r2SCAN predicts that HfSi2 (hafnium disilicide) in P6_222, No. 180 has an enthalpy of formation of -0.46 eV per atom. G₀W₀@HSE06, with spin-orbit coupling where it matters, at 300 K gives Al1 Ga3 Sb4 in P-43m, No. 215 (start: HSE06, carriers: holes) a hole DOS effective mass (G0W0) of 0.50 mₑ. r2SCAN gives UCoNi in Imma (no spin) an enthalpy of formation of -0.08 eV per atom. r2SCAN with the gap of HSE06, with independent particles gives Rh2(SO4)3 (rhodium sulfate) in R-3, No. 148 an extinction coefficient κ of the film at a wavelength of 193 nm of 0.94 and a film n at 193 nm of 1.70. Boltzmann equation in r2SCAN+rVV10 predicts that Ag1 Cu1 Te3 Ti1 in C2/m, No. 12 has a fractional contribution of intermode tunnelling to κph at T = 300 K from the phonon Boltzmann equation in r2SCAN of 5.00 %, a ratio of the largest to the smallest principal lattice thermal conductivity at 300 K in r2SCAN with van der Waals interactions of 1.78, a vdW-corrected r2SCAN phonon thermal conductivity κph in the direction of poorest heat conduction at 300 K of 1.21 W/(m·K), a mean relative phonon linewidth at 300 K (dispersion-corrected r2SCAN) of 2.6 % and a direction-averaged lattice contribution to the thermal conductivity at 300 K from Boltzmann transport theory at the r2SCAN level of 1.73 W/(m·K). HSEsol gives Ba1 Ca1 Ga4 O8 in P-31m, No. 162 a calculated band gap of 4.62 eV. Boltzmann equation in r2SCAN, with F's mass set to 1 predicts that SrAlGeF in P3m1 (temperature: 300, mass of: F, mass: 1.0) has a directionally averaged κL at 300 K from the r2SCAN phonon BTE with one element's mass altered of 5.93 W/(m·K), a lattice thermal conductivity along the most conductive direction at 300 K (BTE, r2SCAN, atomic mass of one element changed) of 6.53 W/(m·K), a lowest directional κL at 300 K (r2SCAN, phonon BTE, mass of one element altered) of 4.74 W/(m·K), a lattice thermal conductivity anisotropy κ_max/κ_min at 300 K with one element's mass changed (BTE, r2SCAN) of 1.38, an isotopically pure average lattice thermal conductivity at 300 K (r2SCAN, BTE, one element's mass changed) of 6.07 W/(m·K) and a mean phonon Γ/ω at 300 K (r2SCAN BTE, atomic mass of one species altered) of 1.44 %. HSE06 gives SnO2 in P3121 an enthalpy of formation of -1.33 eV per atom. As measured, SnO2 (tetragonal, P42/mnm) has a formation enthalpy of -580.7 kJ/mol (298 K). HSE06 gives PtN2 (platinum pernitride) in Pa-3, No. 205 a calculated lowest direct bandgap of 2.74 eV. r2SCAN+rVV10 predicts that O7 Sb3 Ta1 in P1, No. 1 has a maximum M2 (longitudinal acoustic mode) of 51.10 10⁻¹⁵ s³/kg, a maximum Brillouin figure of merit n⁷p²/(ρv) of 1161.5 10⁻⁹ m² s/kg, a mean refractive index change per unit pressure of 25.74 10⁻³ per GPa and a largest stress-optical coefficient of 19.08 per TPa. r2SCAN+U predicts that NaCrGe2O6 pyroxene (remark: the magnetic order is undecided) has a largest atom-resolved magnetic moment of 2.43 Bohr magnetons, a magnetization of 0.31 T and an energy by which FM order is favored over the best competing order of 0.0 meV per magnetic atom. r2SCAN predicts that N4 Sc3 Ta1 in Pm-3m, No. 221 has a theoretical density of 7.04 g cm⁻³, an energy relative to the most stable decomposition products of 56 meV per atom, a cohesive energy per atom of 6.87 eV per atom and an electronic DOS g(EF) of 0.20 per eV per atom.